DFT results

LuCoF5 (space group C2/c)
functional: PET-OMat-S (machine-learned potential)
lowest Γ-point phonon frequency excluding acoustic modes (imaginary reported as negative): 63.29 cm-1

Sn2Cd3Hg3Se2Te6 (space group P1)
functional: MACE-MPA-0 (machine-learned potential)
lowest Γ-point phonon frequency excluding acoustic modes (imaginary reported as negative): 15.17 cm-1

TaCu₂ (space group Cmcm, No. 63)
functional: PET-OMat-S (machine-learned potential)
lowest Γ-point phonon frequency excluding acoustic modes (imaginary reported as negative): 88.94 cm-1

COTe (space group R3m, No. 160)
functional: PET-OMat-S+D3(BJ) (machine-learned potential)
lowest Γ-point phonon frequency excluding acoustic modes (imaginary reported as negative): 103.4 cm-1

TaAu₂ (space group Immm, No. 71)
functional: vdW-DF3-opt1
lowest Γ-point phonon frequency excluding acoustic modes (imaginary reported as negative): 84.36 cm-1

Ba2UCu2S5 (space group C2/m)
functional: PET-OMat-S+D3(BJ) (machine-learned potential)
lowest Γ-point phonon frequency excluding acoustic modes (imaginary reported as negative): 65.41 cm-1

Tl₃WO₃F₃ (space group R3, No. 146)
functional: SevenNet-0 (machine-learned potential)
lowest Γ-point phonon frequency excluding acoustic modes (imaginary reported as negative): 25.87 cm-1

Ta₂Zr₂S₆TeSe (space group Cm, No. 8)
functional: PET-OMAD-S (machine-learned potential)
lowest Γ-point phonon frequency excluding acoustic modes (imaginary reported as negative): 78.03 cm-1

AlFeO₃ (space group R-3c, No. 167)
functional: rigid-ion Morse (force field)
lowest Γ-point phonon frequency excluding acoustic modes (imaginary reported as negative): -240.2 cm-1

SbCr₂AlO₆ (space group R3, No. 146)
functional: MACE-MPA-0+D3(BJ) (machine-learned potential)
lowest Γ-point phonon frequency excluding acoustic modes (imaginary reported as negative): 103.2 cm-1

Ti₅CoSi₂ (space group P-4m2, No. 115)
functional: PET-OMat-S (machine-learned potential)
lowest Γ-point phonon frequency excluding acoustic modes (imaginary reported as negative): 111.8 cm-1

CaPt₄Ag (space group F-43m, No. 216)
functional: DFT-PBEsol
lowest Γ-point phonon frequency excluding acoustic modes (imaginary reported as negative): 58.83 cm-1